[r2SCANh] YBi7Si8O28 in C2: calculated Eg^SOC = 3.25 eV, ρ = 6.15 g/cm³, energy relative to competing phases = 49 meV atom⁻¹
[G0W0 with spin-orbit coupling] 1T-platinum(IV) sulfide: calculated band gap = 1.81 eV [measured: band gap = 0.95 eV (layer-type structure)]
[an optimally tuned hybrid with spin-orbit coupling] SrCu2GeS4 in P3_221: calculated band gap = 2.64 eV [measured: SrCu2GeS4 (trigonal): band gap = 2.8 eV]
[RPBE] Ba2Au3Pb5 in Ibam, (101) face (remark: relaxed again to a volume 8% larger than its try's): energy of adsorption of COOH (GGA-RPBE) = -0.35 eV, energy of adsorption of HCOO (GGA-RPBE) = -1.65 eV, COOH adsorption energy minus HCOO adsorption energy using the RPBE functional = 1.304 eV
[r2SCAN] Mg7Ga in P-6m2: bulk elastic modulus = 43 GPa
[learned potential, on a structure that it relaxed and DFT didn't] CaNb3O6 in Immm, (101) face, slab: large: H adsorption energy from a machine-learned potential (geometry optimized with that potential, not DFT) = -0.20 eV
[the study of adsorption in HSE06+D4 (starting from r2SCAN's structures)] CaLaCu3 in Cmcm, (010) face: HSE06+D4 adsorption energy of hydrogen = -0.52 eV
[the study of a defect (r2SCAN+rVV10, against HSE06's band edges)] ordered CuIn0.5Al0.5Te2 in I-4, Pd_Cu defect: E_f(defect) at EF = (EV + EC)/2 for the most favorable chemical potentials = 1.08 eV
[r2SCAN] SnVO2 in R-3m: ρ = 6.19 g/cm³, energy relative to competing phases = 133 meV atom⁻¹, cohesive energy (E_coh) = 5.29 eV atom⁻¹, DOS at EF = 0.19 per eV per atom
[r2SCAN+rVV10] L12-ordered Pt3Cu, (111) face: workfunction = 5.51 eV
[r2SCAN+rVV10] Sr4Bi2O in I4/mmm: elongation of the equilibrium morphology = 1, flatness of the equilibrium crystal habit = 1.41, Wulff area fraction of the main facet family = 37 %, average surface energy γ_avg of the Wulff particle = 0.669 J m⁻², energy of formation for a particle 5 nanometres in size = -1.565 eV atom⁻¹, particle sphericity from the Wulff construction = 0.90
[G0W0 with the Bethe-Salpeter equation (from r2SCAN)] zirconium nitride fluoride (ZrNF) in P2_1/c: lowest direct exciton energy (G0W0+BSE) = 3.61 eV, calculated binding energy of the exciton associated with the optical gap = 0.38 eV
[r2SCAN] SrMnGe in P4/nmm: calculated band gap = 0.13 eV
[r2SCAN] Hf2Be2In in P4/mbm, (210) surface: workfunction = 4.55 eV
[r2SCAN] calcite-type magnesium carbonate, (10-14) face: γ_surf = 0.63 J m⁻²
[HSE06] BaErAuTe3 in Cmcm (remark: 4f levels left out): calculated direct band gap = 1.45 eV
[G0W0 with spin-orbit coupling] Cd3Ga2Te6 in C2: calculated band gap = 1.55 eV
[r2SCAN] CuInSeS in I2_12_12_1: shear modulus G = 25 GPa, elastic modulus = 67 GPa
[r2SCAN+rVV10] Ag3Tl3P2 in R-3m: ρ = 8.73 g/cm³, cohesive energy (E_coh) = 2.87 eV atom⁻¹, DOS at EF = 0.06 per eV per atom
[derived from a search for surface states (r2SCAN)] BaO3 in Aea2 (remark: may differ on a face or cut of like energy): semi-local surface gap normalised to the bulk value, Eg,surf/Eg,bulk = 95 %
[r2SCAN] Ta2MoRe in Fm-3m, isolated Cu impurity: E_sol(Cu) = 0.90 eV, heat of solution of copper at its solubility limit = 0.90 eV, Cu solute misfit volume ΔV = -2.4 Å³, change in heat of solution ΔH_sol on going from the elemental reference to saturation = 0.00 eV
[r2SCAN] AgSn7Ge16O48 in C2 (remark: the magnetic order is undecided): maximum local magnetic moment = 0.33 Bohr magnetons, saturation magnetisation μ_0M_s = 0.01 T, min(E_non-FM) − EFM = 0.0 meV per magnetic atom
[the study of a defect in HSE06 (with r2SCAN's lattice and size correction)] baddeleyite (zirconium oxide), I_O defect: EC − ED (HSE06) = 0.57 eV, HSE06-calculated depth ΔE of the deepest defect level from the closer of Ec and Ev = 0.57 eV
[r2SCAN+rVV10] BaLaCuSe3 in Pnma: magnetization M = 0.00 μ_B/atom